At the rev-vdW-DF2 level, fluorine interstitial in the subsurface region of RuAl(100) (Al-terminated) (the most weakly bound atom of an adsorbed layer of 5.6 F atoms/nm² (4 per cell), with the others left on the surface, most stable site up to 2.15 Å deep) (remark: metastable, as a structure with another adatom moved lies lower) shows a height of F above the clean surface's top atoms of -2.42 Å, a distance from F to the nearest Al of 1.88 Å, a distance from F to the nearest Ru of 2.15 Å, a distance from F to the nearest other F of the layer of 5.75 Å and a Bader charge of F of -0.95 e.